When an O atom (bonded to 1 In and 3 Ga; 3.15 Å from the defect) at an O vacancy with one H 3.6 Å away (charge -1; as H on metal; the missing O was bonded to 1 In and 2 Ga; the metals nearest to the vacant site are In at 1.5 Å, Ga at 1.7 Å, In at 2.5 Å, Ga at 3.0 Å and Ga at 3.3 Å) in a-In-Ga-O (cation ratio In:Ga = 1:2) is calculated with LAK on r2SCAN geometries (remark: such values missed their lab check; a learned potential made the glass; metals trap two of the electrons, and in HSE06 such forms are almost never as stable as charge +1), the oxygen-17 quadrupolar coupling C_Q is -0.99 MHz.

When an O atom (bonded to 3 Ga; 2.41 Å from the defect) at an O vacancy holding one H (charge -1; as H on metal; the missing O was bonded to 3 Ga; nearest metals Ga at 1.5 Å, Ga at 1.5 Å, Ga at 1.8 Å, Ga at 3.3 Å and Ga at 3.5 Å) in a-Ga-Zn-O (cation ratio Ga:Zn = 5:1) is calculated with LAK on r2SCAN geometries (remark: such values missed their lab check; a learned potential made the glass; metals trap two of the electrons), the oxygen-17 quadrupolar coupling C_Q is 5.86 MHz.

When an O atom (bonded to 1 In and 2 Ga; 3.02 Å from the defect) at an O vacancy holding one H (charge +1; as H on metal; the missing O was bonded to 2 In and 2 Ga; nearest metals Ga at 2.0 Å, In at 2.0 Å, In at 2.2 Å, Ga at 2.5 Å and Ga at 3.7 Å) in a-In-Ga-O (cation ratio In:Ga = 2:1) is calculated with r2SCAN (remark: such values missed their lab check; a learned potential made the glass), the oxygen-17 quadrupolar coupling C_Q is 3.69 MHz and the η_Q is 0.55.

When an O atom (bonded to 1 In, 1 Ga and 1 Zn; 3.85 Å from the defect) at interstitial H (charge +1; as a hydroxyl; nearest metals Ga at 2.2 Å, Zn at 2.4 Å, Zn at 2.6 Å, Ga at 2.9 Å and In at 2.9 Å) in amorphous In-Ga-Zn oxide (In:Ga:Zn = 2:1:3) is calculated with HSE06 on r2SCAN geometries (remark: such values missed their lab check; a learned potential made the glass), the oxygen-17 quadrupolar coupling C_Q is 6.37 MHz.

When an O atom (bonded to 2 Ga and 1 Zn; 2.62 Å from the defect) at an O vacancy holding one H (charge +1; as H on metal; the missing O was bonded to 2 Ga and 1 Zn; nearest metals Ga at 1.6 Å, Zn at 2.4 Å, Ga at 2.4 Å, Ga at 3.1 Å and Ga at 3.1 Å) in a-Ga-Zn-O (cation ratio Ga:Zn = 2:1) is calculated with HSE06 on r2SCAN geometries (remark: such values missed their lab check; a learned potential made the glass), the oxygen-17 quadrupolar coupling C_Q is 5.82 MHz.

We ran HSE06 on r2SCAN geometries on an O atom (bonded to 3 In and 1 Ga; 2.79 Å from the defect) at an O vacancy with one H 3.4 Å away (charge -1; as H on metal; the missing O was bonded to 2 In, 1 Ga and 1 Zn; the metals nearest to the vacant site are In at 1.5 Å, In at 1.8 Å, In at 2.6 Å, In at 2.8 Å and Ga at 3.4 Å) in a-InGaZnO (In:Ga:Zn = 2:3:1) (remark: such values missed their lab check; a learned potential made the glass; metals trap two of the electrons, and in HSE06 such forms are almost never as stable as charge +1) and found that its oxygen-17 quadrupolar coupling C_Q is -3.62 MHz.

When an O atom (bonded to 1 In and 2 Ga; to 2 Ga without the defect; 3.34 Å from the defect) at interstitial H (charge -1; as a hydroxyl; nearest metals Ga at 2.4 Å, In at 2.6 Å, Ga at 2.6 Å, Ga at 2.9 Å and In at 3.2 Å) in a-In-Ga-O (cation ratio In:Ga = 1:5) is calculated with LAK on r2SCAN geometries (remark: such values missed their lab check; a learned potential made the glass; metals trap two of the electrons, and in HSE06 such forms are almost never as stable as charge +1; includes a lasting rearrangement of the glass; the sign means little, as η is near 1), the oxygen-17 quadrupolar coupling C_Q is -3.47 MHz.